Calculated properties

Task: estimate the B3LYP-D4/C-PCM result for the intermediate in the aqueous oxidation of the Si-H bond of SiHF2-H by H2O2 (3 further explicit waters, etchant at 1 mol/L, multistep oxidation; at this point: adduct).
Answer: Si-H bond distance (bond to the leaving group) 1.484 angstrom, Si–O distance to the incoming group 1.845 angstrom and angle between the newly bound group and the leaving group at the reaction center 82 °

Task: estimate the rev-vdW-DF2 result for the reaction Ta((CH3)3CN)(NH)* → Ta((CH3)3CNH)N* on N-terminated ε-TaN(10-11).
Answer: nitrogen-hydrogen distance in the activated complex (bond being broken) 1.34 angstrom, N-H bond length in the transition state (forming bond) 1.45 angstrom, ν_imag of the transition state (magnitude, slab frozen) 1550 cm⁻¹, net QTAIM charge on the adsorbate in the transition state -0.14 e and ZPE difference between transition state and initial state -0.11 eV

Task: estimate the PBEsol result for the Ruddlesden-Popper form of Sr2TiO4 ((001)-oriented film under +0.5% biaxial strain, space group I4/mmm, axes of the ideal Ruddlesden-Popper cell with a ≤ b, single domain, 0 K, constant strain) (remark: the same calculation in r2SCAN+rVV10 missed its lab check).
Answer: out-of-plane dielectric constant between fields of ±1 MV/cm 19.3, out-of-plane polarization change ΔP⊥ under an applied field of 1 MV/cm 1.62 μC/cm2 and ESD (1 MV/cm, field normal to film) 0.81 J/cm³

Q: What does r2SCAN give for an O atom (bonded to 2 In, 1 Ga and 1 Zn; 3.85 Å from the defect) at an O vacancy holding two H (charge 0; as two H on metals; the missing O was bonded to 2 In, 1 Ga and 1 Zn; nearest metals Zn at 1.9 Å, Ga at 2.1 Å, In at 2.5 Å, In at 3.1 Å and In at 3.6 Å) in amorphous In-Ga-Zn oxide (In:Ga:Zn = 3:2:1) (remark: such values missed their lab check; a learned potential made the glass)?
A: The C_Q (e²qQ/h) of ¹⁷O is -2.97 MHz and the electric-field-gradient (EFG) asymmetry η is 0.28.

Task: estimate the ωB97M-V//PBE0-D3(BJ) result for gaseous Si(NMe2)2.
Answer: spin multiplicity of the lowest-energy spin state 1

Q: What does ωB97M-V//ωB97X-D3(BJ) give for the ligand redistribution ZrCl4(g) + AlH3(g) → ZrHCl3(g) + AlH2Cl(g) (remark: not checked against measurements)?
A: The enthalpy change from reactants to products at 298 K is 31.6 kJ/mol, the Gibbs free energy of reaction at 100 °C and 1 bar is 21.1 kJ/mol, the Gibbs free energy of reaction at 200 °C and 1 bar is 18.0 kJ/mol, the Gibbs free energy of reaction at 300 °C and 1 bar is 14.8 kJ/mol and the Gibbs free energy of reaction at 400 °C and 1 bar is 11.6 kJ/mol.

Q: What does PBEsol (partly with r2SCAN force constants) + T-matrix and Boltzmann transport give for the O vacancy in monoclinic gallium oxide (1×10²⁰ cm⁻³ defects in the +2 charge state, three-coordinate oxygen site bonded to two octahedral gallium atoms, without scattering by free carriers, axes chosen so that b < c < a) (remark: the same calculation in r2SCAN missed its lab check on dopants that give free carriers; the defect's scattering is probably a little low; a lower structure may have been missed; this charge state may not be the stable one)?
A: The lattice thermal conductivity along the a axis at 300 K is 9.28 W/mK, the lattice contribution to the thermal conductivity along [010] at 300 K is 14.4 W/mK and the κ_lat normal to the ab plane at 300 K is 11.9 W/mK.

Task: estimate the B3LYP-D4/C-PCM with no outer waters result for [MoO3F(H2O)]⁻(aq) (distorted trigonal bipyramidal, singlet).
Answer: bond length r(O-H) at the H bearing the most positive charge 0.970 angstrom, zero-point vibrational energy 91.5 kJ/mol and CN(Mo) 5

Q: What does RPBE//rev-vdW-DF2 give for an adlayer of SiH3 on Mo/Si-terminated tetragonal MoSi2(110) (1.25 nm² cell) (remark: not checked against measurements)?
A: The mean energy of formation per adsorbate from SiH4(g) and H2(g) at 6.4 per nm² is -0.31 eV, the mean energy of formation per adsorbate from SiH4(g) and H2(g) at 7.2 per nm² is -0.14 eV and the mean energy of formation per adsorbate from SiH4(g) and H2(g) at 8.0 per nm² is 0.00 eV.

Q: What does ωB97M-V//ωB97X-D3(BJ) give for the gas-phase dissociation Zr(CF3)(OMe)3⁻ → Zr(OMe)3⁻ + CF3 (remark: not checked against measurements)?
A: The reaction energy for dissociation at 0 K is 3.37 eV.

Q: What does r2SCAN+rVV10//rev-vdW-DF2 give for Al(CH3CH(CH2)CH3)F2 adspecies on the (110) surface of Al/Ir-terminated IrAl (remark: the same calculation in rev-vdW-DF2 missed its lab check on binding energies)?
A: The adsorption free energy in the harmonic approximation at 200 °C and 10 Pa is -1.05 eV, the adsorption free energy in the harmonic approximation at 300 °C and 10 Pa is -0.76 eV and the adsorption free energy in the harmonic approximation at 400 °C and 10 Pa is -0.47 eV.

Q: What does HSE06-D3(BJ)//r2SCAN+rVV10 give for the etch step SOCl2(g) → Cl (on 1 Ti) + SOCl (on 1 O and 1 Ti) (SOCl2 breaking its S-Cl bond) on uncovered (110) surface of TiO2 in the rutile structure (A = 1.15 nm² per surface cell) (remark: not checked against measurements; sensitive to the slab's thickness)?
A: The ΔE_ads before reaction (negative if bound) is -1.10 eV and the reaction energy relative to the separated reactants is -2.31 eV.

Task: estimate the HSE06//r2SCAN+rVV10 result for the removal of one surface atom as GeF(g) on initially bare Ge(100), with buckled dimers (p(2×2)), after adsorbing 1.6 HF per nm² (1.28 nm² cell) (remark: not checked against measurements; an upper bound).
Answer: removal energy at the easiest site found, with any ligands taken from the surface 4.66 eV

Q: What does RPBE + Boltzmann transport with electron-phonon scattering give for NbPd2 in #71 (axes labelled in order of increasing length, a to c) (remark: the same calculation in r2SCAN missed its lab check on Hall coefficients for a constant mean free path; so anisotropic that a polycrystal's value can lie far from the mean)?
A: The ordinary low-field Hall coefficient RH for B ∥ a at 295 K (negative for electrons) is 0.764 ×10⁻¹⁰ m³/C, the ordinary Hall coefficient R0 at 295 K in a weak field parallel to b (negative for electron-like carriers) is -0.404 ×10⁻¹⁰ m³/C, the low-field ordinary Hall coeff. (295 K, B ∥ c, n-type negative) is 1.16 ×10⁻¹⁰ m³/C, the directionally averaged low-field Hall coefficient R0 at T = 295 K is 0.508 ×10⁻¹⁰ m³/C and the 295 K Hall mobility calculated from directional means (phonon scattering only) is 3.7 cm²/Vs.

Task: estimate the rev-vdW-DF2//r2SCAN+rVV10 result for the reaction [C4H8O3P]H* + RuO4 → [C4H8O3P]ORuO2(OH)* at a full inhibitor layer of butylphosphonic acid (bound by BuPO3H2 → PC4H10O3* + ½ H2; 5.7 per nm²) on bare Ru(0001) slab (slab cell with a surface area of 1.57 nm²) (remark: not checked against measurements; the reference layer relaxed to a lower form).
Answer: ETS − E(separated reactants) 0.41 eV and E(adsorbed products) − E(separated reactants) -1.28 eV

Task: estimate the r2SCAN result for an In atom (bonded to 6 O; 3.86 Å from the defect) at interstitial H (charge -1; as H on metal; nearest metals Ga at 1.5 Å, Ga at 2.2 Å, Ga at 2.8 Å, Ga at 3.1 Å and Ga at 3.7 Å) in amorphous ternary oxide containing indium and gallium in a mole ratio of 1 to 2 (remark: such values missed their lab check, which had only other elements; a learned potential made the glass; usually not the lowest form at this charge; includes a lasting rearrangement of the glass).
Answer: C_Q (e²qQ/h) of ¹¹⁵In 62 MHz and electric-field-gradient (EFG) asymmetry η 0.84

Q: What does r2SCAN ΔSCF on r2SCAN+rVV10 geometries give for a C atom (bonded to 3 H and Si; one of 3 alike) of intact adsorbed SiMe3(OMe) on W(110) (clean surface) (surface coverage 0.88 nm⁻²) (remark: its lab check passed, but had no case like this; the hole is probably overscreened in this small cell; a charge-transfer final state, so the main line may lie higher)?
A: The C 1s core-electron binding energy (CEBE) from EF on a scale anchored to one measured line is 285.28 eV.

Q: What does r2SCAN give for vacancy-assisted Ru migration in zirconium diboride in #191 (substitutional on the Zr site, paired with V_Zr) (remark: this method missed its lab check; may not be converged with the cell's size; an upper bound)?
A: The Ea for diffusion at constant cv is 4.37 eV.

Task: estimate the r2SCAN result for H at an interstitial site neighboring a Hf vacancy (H(i)–V(Hf)) in m-hafnium oxide (charge -3, C1 symmetry, atom: the defect's H, with 1 O as neighbours).
Answer: largest eigenvalue of the on-site force-constant matrix (all other atoms held fixed) 38.2 eV/Å², intermediate principal value of the onsite force-constant tensor Φii (all other atoms clamped) 3.58 eV/Å², minimum principal value of the onsite force-constant tensor Φii (all other atoms clamped) 1.76 eV/Å² and H − D isotopic difference in harmonic zero-point vibrational energy (ZPVE) 86 meV

Q: What does r2SCAN on r2SCAN+rVV10 geometries give for intact adsorbed TiCl4 on bare Pnma-NiSi(010) (shortest cell edge along b) (surface coverage 0.89 nm⁻²) (remark: the thin slab distorts; the surface is metastable, as it has a lower form; may be in another magnetic state; at best metastable, as a reacted form is lower)?
A: The surface work function in the presence of the adsorbate is 4.94 eV.

Task: estimate the r2SCAN+rVV10 result for the reaction Si-H* + aniline → Si-NHPh* + H2 on β-Si3N4(0001) surface terminated with 6.0 Si-H and 6.0 NH groups per nm² (slab cell with a surface area of 1.50 nm²).
Answer: partial charge of the reacting Si atom at the transition state from Bader analysis 3.15 e and partial charge of the reacting N atom at the transition state from Bader analysis -1.40 e

Q: What does r2SCAN give for an In atom (bonded to 4 O; 3.44 Å from the defect) at an O vacancy holding one H (charge +1; as H on metal; the missing O was bonded to 3 In and 1 Ga; nearest metals Ga at 1.8 Å, In at 2.3 Å, In at 2.4 Å, In at 2.8 Å and In at 3.7 Å) in amorphous ternary oxide containing indium and gallium in a mole ratio of 3 to 1 (remark: such values missed their lab check, which had only other elements; a learned potential made the glass)?
A: The C_Q (e²qQ/h) of ¹¹⁵In is -273 MHz and the electric-field-gradient (EFG) asymmetry η is 0.41.

Q: What does rev-vdW-DF2//r2SCAN+rVV10 give for the reaction Ga* + 3 F* + Hhfac(g) → GaF2(hfac)(g) + HF(g) at the added Ga atom (originally bonded to 6 F) on GaF3(01-12) with one added GaF3 unit (2.01 nm² cell) (remark: r2SCAN+rVV10 missed its lab check on which materials etch)?
A: The ΔE_overall per atom removed is 1.47 eV.

Task: estimate the r2SCAN-D4//ωB97X-D3(BJ) result for the oxidative addition reaction RhCl(PF3)2 + H2 → RhH2Cl(PF3)2 in the gas phase (remark: the same calculation in ωB97M-V missed its lab check on transition metals' reaction enthalpies).
Answer: enthalpy change from reactants to products at 298 K -39.7 kJ/mol